| crystal | space group | system | method | remark | result |
|---|---|---|---|---|---|
| Nb2Mo3 | C2/m | - | DFT (r2SCAN) | - | length of lattice vector a 13.15 Å; unit-cell parameter b 4.529 Å; c-axis length 2.794 Å; volumetric mass density 9.541 g/cm^3; mean nearest-neighbour distance 2.717 Å; β (conventional cell) 97.92 ° |
| CdMnSSe | Pmm2 | spins alternating (010) planes | PBEsol+U+SOC | - | max. atomic spin moment m$_{s}$ 4.470 μ_B; maximum absolute site-resolved orbital moment m$_{orb}$ 0.006 μ_B |
| C10H12Br2CuN4O2 | P-1 | - | Hartree-Fock | - | max. atomic spin moment m$_{s}$ 0.892 μ_B |
| Ti$_{4}$MoRh$_{3}$ | P4/mmm | - | PET-OMat-S (machine-learned potential) | - | volume 15.2 Å3/atom |
| NbMo$_{2}$Mn$_{6}$Si$_{3}$ | C2/m | - | rMS-RPBEl | - | DOS within ~0.4 eV of E$_{F}$ 0.723 states/eV per atom |
| C40 vanadium disilicide | - | +2% uniaxial strain along [0001] | hybrid DFT (HSE06) | - | DOS within ~0.2 eV of E$_{F}$ 0.343 states/eV per atom |
| Fe5RhPd2 | I4/mmm | - | MACE-MPA-0 (machine-learned potential) | - | volume 13.4 Å3/atom |
| La$_{4}$Tl$_{3}$ | R$\bar{3}$ | - | hybrid DFT (HSE06) | - | DOS within ~0.4 eV of E$_{F}$ 0.870 states/eV per atom |
| RuCo$_{2}$NiAl$_{4}$ | P4/mmm | - | DFT (r2SCAN) | doubtful; without LO-TO splitting | ω$_{max}$(Γ) 428 1/cm |
| SrMnSb$_{2}$ | P4/nmm | +1.5% biaxial strain in the (001) plane | SCAN+rVV10 | - | volume 28.1 Å3/atom |
| Y$_{7}$Ni$_{2}$TeSe | Imm2 | +0.5% uniaxial strain along [001] | DFT (r2SCAN) | - | volume 25.7 Å3/atom |
| Rh5Pd | P-3m1 | - | hybrid DFT (HSE06) | - | DOS within ~0.2 eV of E$_{F}$ 0.941 states/eV per atom |
| Fe$_{2}$YO | Imma | - | DFT (PBEsol) | - | calculated bandgap energy 0.00 eV |
| LuSF | R-3m | +3.38% shear strain between [0001] and [11-20] | hybrid DFT (HSE06) | - | calculated lowest direct band-gap energy E$_{dir}$ 4.284 eV; directionally averaged hole effective mass (harmonic mean) 0.537 mₑ |
| LaCo2SiN | Cmcm | - | DFT (PBEsol) | - | DOS within ~0.2 eV of E$_{F}$ 0.989 states/eV per atom |
| Mn$_{3}$SeO$_{8}$ | P2 | - | PBEsol+DMFT | not the ground state | calculated bandgap energy 0.87 eV |
| BaCa$_{3}$O$_{4}$ | Cmmm | - | HSE12s | - | calculated bandgap energy 4.58 eV |
| BaNbP$_{2}$O$_{8}$ | P$\bar{3}$m1 | - | DFT (PBEsol) | - | volume 14.6 Å3/atom |
| Zn$_{7}$S$_{3}$Se$_{4}$ | Imm2 | +1% biaxial strain in the (001) plane | DFT (r2SCAN) | - | calculated lowest direct band-gap energy E$_{dir}$ 1.982 eV |
| VW$_{2}$Si$_{6}$ | Immm | -0.8% uniaxial strain along [100] | DFT (r2SCAN) | - | maximum distance from V to its first-shell neighbors 2.571 Å; mean transverse strain ε$_{trans}$ 0.217 % |
| MnNiSn | Cmcm | - | DFT (r2SCAN) | - | volumetric mass density 8.442 g/cm^3; mean nearest-neighbour distance 2.603 Å; length of lattice vector a 4.372 Å; unit-cell parameter b 7.567 Å; c-axis length 5.525 Å; avg. NN distance at the Ni site (10 neighbors) 2.748 Å |
| zinc dioxide | Pa$\bar{3}$ | -1.5% uniaxial strain along [111] | HSE06+BSE | - | binding energy of the first direct exciton 1.110 eV; lowest bright exciton energy 3.509 eV; 589 nm refractive index with excitonic contributions included 1.910 |
| Zr$_{8}$Pt | I4/mmm | - | DFT (r2SCAN) | - | ΔH$_{f}$ -0.18 eV atom⁻¹ |
| Zr4NbN5 | R-3m | - | rMS-RPBEl | - | volume 11.8 Å3/atom |
| TaNb$_{11}$ | Immm | +1% biaxial strain in the (010) plane | DFT (r2SCAN) | - | DOS within ~0.4 eV of E$_{F}$ 1.391 states/eV per atom; strain energy 1.426 meV per atom; average of the two in-plane principal stresses (tension taken as positive) 1.400 GPa |
| Pd3NiSn2Sb6 | R-3 | +1.5% biaxial strain in the (10-10) plane, other dimensions held | DFT (PBEsol) | - | calculated bandgap energy 0.00 eV |
| TaMoAsP | Imm2 | +0.75% uniaxial strain along [100] | DFT (PBEsol) | - | DOS within ~0.2 eV of E$_{F}$ 0.380 states/eV per atom; average band velocity magnitude at E$_{F}$ 4.861 10⁵ m/s; strain energy 0.739 meV per atom; longitudinal stress in uniaxial tension (+) or compression (−) 2.044 GPa |
| AgAuB2S4 | I-4 | - | DFT (LDA) | doubtful: it includes the strain energy of another functional's geometry | ΔH$_{f}$ -0.28 eV atom⁻¹ |
| CdHgZnTe3 | I4mm | at 1 GPa | hybrid DFT (HSE06) | - | calculated bandgap energy 0.00 eV |
| PdCo$_{6}$ | C2/m | - | DFT (PBEsol) | - | volume 11.1 Å3/atom |
| NiAs-type NbS | P63/mmc | -1.5% uniaxial strain along [1-100] | HLE17 | - | DOS within ~0.2 eV of E$_{F}$ 0.745 states/eV per atom; average band velocity magnitude at E$_{F}$ 4.866 10⁵ m/s |
| Mo2Ni | I4/mcm | +1.6% biaxial strain in the (001) plane, other dimensions held | SOGGA | - | DOS within ~0.2 eV of E$_{F}$ 1.082 states/eV per atom; strain energy 12.85 meV per atom; average of the two in-plane principal stresses (tension taken as positive) 9.464 GPa |